ωB97X-D3(BJ) run on gaseous Co(CO)2(NO)(NCMe)⁺, doublet, cation of: (acetonitrile)dicarbonyl(nitrosyl)cobalt finished: stockholder (Hirshfeld) charge on Co = 0.21 e, Hirshfeld partial charge on each coordinated CO = 0.17 e, Hirshfeld charge on the nitrosyl ligand = 0.14 e, Hirshfeld charge on the acetonitrile ligand = 0.31 e, Hirshfeld spin population ρ_spin(Co) = 1.76, sum of the C and O Hirshfeld spin populations in each carbonyl ligand = 0.01
ωB97X-D3(BJ) run on gaseous CoI2⁻, triplet, anion of: cobalt diiodide finished: stockholder (Hirshfeld) charge on Co = -0.11 e, Hirshfeld charge on each I atom = -0.45 e, Hirshfeld spin population ρ_spin(Co) = 1.94, Hirshfeld spin population per I atom = 0.03
ωB97X-D3(BJ) run on gaseous CoFCl2⁻, quartet, anion of: dichlorofluorocobalt finished: stockholder (Hirshfeld) charge on Co = 0.28 e, stockholder (Hirshfeld) charge on F = -0.41 e, Hirshfeld charge on each Cl atom = -0.43 e, Hirshfeld spin population ρ_spin(Co) = 2.71, Hirshfeld spin population ρ_spin(F) = 0.11, Hirshfeld spin population per Cl atom = 0.09
ωB97X-D3(BJ) run on gaseous Co(SiH3)⁻, quartet, anion of: (silyl)cobalt (remark: a ground state's spin is unsure) finished: stockholder (Hirshfeld) charge on Co = -0.51 e, summed Hirshfeld charge of the atoms in the silyl ligand = -0.49 e, Hirshfeld spin population ρ_spin(Co) = 2.84, Hirshfeld spin on the silyl ligand = 0.16
ωB97X-D3(BJ) run on gaseous Co(PF3)3, name: tris(trifluorophosphine)cobalt finished: stockholder (Hirshfeld) charge on Co = -0.11 e, Hirshfeld charge on each trifluorophosphine ligand = 0.04 e, Hirshfeld spin population ρ_spin(Co) = 1.10, Hirshfeld spin population on each trifluorophosphine ligand = -0.03
ωB97X-D3(BJ) run on gaseous CoOBr⁻, quartet, anion of: bromooxocobalt finished: stockholder (Hirshfeld) charge on Co = 0.02 e, stockholder (Hirshfeld) charge on O = -0.58 e, stockholder (Hirshfeld) charge on Br = -0.44 e, Hirshfeld spin population ρ_spin(Co) = 2.39, Hirshfeld spin population ρ_spin(O) = 0.55, Hirshfeld spin population ρ_spin(Br) = 0.06
ωB97X-D3(BJ) run on gaseous CoBr(CO)2⁺, quartet, cation of: bromodicarbonylcobalt finished: stockholder (Hirshfeld) charge on Co = 0.48 e, stockholder (Hirshfeld) charge on Br = -0.05 e, Hirshfeld partial charge on each coordinated CO = 0.28 e, Hirshfeld spin population ρ_spin(Co) = 2.60, Hirshfeld spin population ρ_spin(Br) = 0.31, sum of the C and O Hirshfeld spin populations in each carbonyl ligand = 0.05
ωB97X-D3(BJ) run on gaseous Co(CO)(NO)(CNMe), name: carbonyl(methyl isocyanide)(nitrosyl)cobalt finished: stockholder (Hirshfeld) charge on Co = 0.08 e, Hirshfeld fragment charge of CO = -0.04 e, Hirshfeld charge on the nitrosyl ligand = -0.22 e, Hirshfeld charge on the methyl isocyanide ligand = 0.18 e
ωB97X-D3(BJ) run on gaseous Co(O)H2, name: dihydridooxocobalt (remark: a species has a lower, rearranged form; the neutral has a lower form) finished: stockholder (Hirshfeld) charge on Co = 0.33 e, stockholder (Hirshfeld) charge on O = -0.27 e, Hirshfeld charge on each H atom = -0.03 e, Hirshfeld spin population ρ_spin(Co) = 0.80, Hirshfeld spin population ρ_spin(O) = 0.29, Hirshfeld spin population per H atom = -0.04
ωB97X-D3(BJ) run on gaseous CoI(CO)2, name: dicarbonyliodocobalt finished: stockholder (Hirshfeld) charge on Co = 0.14 e, stockholder (Hirshfeld) charge on I = -0.29 e, Hirshfeld partial charge on each coordinated CO = 0.08 e, Hirshfeld spin population ρ_spin(Co) = 1.94, Hirshfeld spin population ρ_spin(I) = 0.09, sum of the C and O Hirshfeld spin populations in each carbonyl ligand = -0.01
ωB97X-D3(BJ) run on gaseous Co(CO)2(NO)(NH3), name: amminedicarbonyl(nitrosyl)cobalt finished: stockholder (Hirshfeld) charge on Co = 0.02 e, Hirshfeld partial charge on each coordinated CO = -0.04 e, Hirshfeld charge on the nitrosyl ligand = -0.21 e, Hirshfeld charge of the ammine ligand = 0.26 e
ωB97X-D3(BJ) run on gaseous Co(OMe)2⁻, triplet, anion of: dimethoxocobalt finished: stockholder (Hirshfeld) charge on Co = -0.01 e, Hirshfeld partial charge of each methoxide ligand = -0.49 e, Hirshfeld spin population ρ_spin(Co) = 1.92, Hirshfeld spin on each OCH3 ligand = 0.04